Calculated properties

Calculations on As on O's site in bixbyite In2O3 (Ia-3) (charge +3, As relaxed off the site, like an interstitial beside a vacancy) with r²SCAN yield an As–In distance for the 2nd nearest In atom among the neighbors of As and of its initial site of 2.85 angstrom, an As–In stretching force constant for the 2nd nearest In atom among the neighbors of As and of its initial site of 3.5 eV/Å², an arsenic–indium separation (3rd closest In atom neighbouring As or its initial position) of 3.40 angstrom, a radial force constant for the 3rd shortest As–In contact (counting In atoms neighbouring As or its unrelaxed site) of 0.9 eV/Å², an As–In distance (4th nearest In among the neighbors of As and of its original site) of 3.73 angstrom and a k_stretch(As–In) for the 4th closest In to As among those adjacent to it or to its initial site of 0.5 eV/Å².